compound, space group, method, result
Zr2PtBe2, P4/mbm, DFT-r2SCAN, volume 15 Å³/atom
Ni3Pd2Pt6, P-1, DFT-r2SCAN, magnetisation 0.43 T; spin polarisation at Fermi level -55 %
BaCu4Se3, Cmcm, r²SCAN+SOC, valence spin splitting 0.00 meV; valence spin splitting coefficient α 0.00 eV Å; conduction spin splitting 0.00 meV; conduction spin splitting coefficient α 0.00 eV Å
K4Se2SnTe2, Pnma, r²SCAN+rVV10, field gradient Vzz (Sn) -6.93 ×10²¹ V/m²; field gradient's asymmetry (Sn) 0.59; field gradient Vzz (Se) 35.2 ×10²¹ V/m²; field gradient's asymmetry (Se) 0.10
nickel thiogallate (NiGa2S4), C2, DFT-r2SCAN, "band centre from the valence band top (filled shells, S 3p) -3.06 eV"
Cd2SeTe2Zn, Cmc2_1, r²SCAN+rVV10, bulk over shear modulus 2.93; longitudinal sound speed 3.53 km/s; transverse sound speed 1.71 km/s; mean sound speed 1.92 km/s; Debye temperature 184 K; minimum lattice thermal conductivity 0.40 W/(m K)
NiSbSr, C2/m, r²SCAN+rVV10, computed band gap with spin-orbit coupling 0.00 eV
NiAlIO6, P42nm, DFT-r2SCAN, computed band gap 1.4 eV